HfTaSi2AsSe [P4mm], spin-orbit: if heavy; the Boltzmann equation for a metal (on r2SCAN's electron-phonon coupling, with PBEsol's spin-orbit correction); phonon-limited electrical resistivity at 300 K (r2SCAN, including any spin-orbit correction) 40.68 μΩ-cm; ρph(300 K) along the best-conducting direction (r2SCAN, SOC-corrected where applicable) 30.62 μΩ-cm; r2SCAN electrical resistivity anisotropy ratio (max/min, including any SOC correction) 3.87; electron λ_mfp (300 K, r2SCAN, any SOC correction applied) 12.4 nm; r2SCAN Drude scattering time τ of electrons at 300 K, including any SOC correction 23.9 fs; line resistivity at 8 nm linewidth and 300 K (square cross-section, r2SCAN with any spin-orbit coupling correction) 71.0 μΩ-cm
AlMoGe2 [P42nm]; r²SCAN; volume 19 Å3/atom
Mo4Ta2C3N3 [Cm]; r²SCAN; volume 10 Å3/atom
Mn2Fe3Ga3 [Pmmm]; r²SCAN; volumetric mass density 7.80 g/cm³; energy relative to competing phases 48 meV per atom; E_coh per atom 3.75 eV atom⁻¹; density of states at the Fermi energy 0.52 per eV per atom